Task: estimate the r2SCAN result for CuAl2Si2As5 [P1].
Answer: shear modulus 48 GPa and Young's modulus 120 GPa

Q: What does r2SCAN+rVV10 give for Ba4Pd [I4/mmm]?
A: The shear modulus is 8 GPa and the Young's modulus is 19 GPa.

Task: estimate the PBEsol result for RhO2 [I4/m].
Answer: shear modulus 36 GPa and Young's modulus 99 GPa

Task: estimate the r2SCAN result for TlBa3N3 [P6_3/m].
Answer: shear modulus 29 GPa and Young's modulus 73 GPa